First-principles data

PbAu5 (space group R32, No. 155) was studied in MACE-MPA-0 (machine-learned potential), where its cell volume per atom equals 20 Å^3/atom.